- MnFe3Ge2 in P-62m: r²SCAN calculated density 7.94 g/cm³, cohesive energy of the solid 4.22 eV atom⁻¹, electronic density of states at the Fermi level N(EF) 0.169 per eV per atom
- NiMn2FeO6 in P1: r²SCAN atomic volume 9.6 A^3/atom
- elpasolite Cs2KEuF6: r²SCAN atomic volume 21.6 A^3/atom
- Co3Sb4O6F6 in I-43m: r²SCAN formation enthalpy -1.80 eV atom⁻¹
- B3 MgSe: DD-RSH-CAM with spin-orbit coupling calculated DD-RSH-CAM Eg(min. direct) − Eg(fundamental) 0.00 eV
- Y4MgSe3S4 in Cm: r²SCAN calculated bandgap 1.72 eV
- Rb3Ag3P2 in R-3m: HSE06 calculated bandgap 2.05 eV
- NbVO4 in Cmmm: r²SCAN atomic volume 11.0 A^3/atom
- Mg2GeO4 in Fd-3m: r²SCAN+rVV10 formation enthalpy -2.62 eV atom⁻¹
- RbHgI3 in P-1: r²SCAN calculated density 3.70 g/cm³, ΔE vs. competing phases 54 meV/atom, cohesive energy of the solid 1.87 eV atom⁻¹
- TiTa2Ge2 in P4/mbm, no spin: r²SCAN atomic volume 16.2 A^3/atom
- Na3W4O13 in I4/mmm: a learned potential, harmonic, on a structure that the potential relaxed and DFT didn't lowest Γ-point optical phonon frequency from a machine-learned potential (negative if imaginary) 46 cm-1, highest Γ-point phonon frequency without LO-TO splitting (machine-learning potential) 1049 cm-1, lowest cell-doubling zone-boundary phonon frequency (MLIP, imaginary modes shown as negative) -120 cm-1, wavenumber of the largest imaginary mode from a machine-learned force field (written as negative, 0 if absent) -120 cm-1, upper limit of the phonon spectrum predicted by an ML potential 1049 cm-1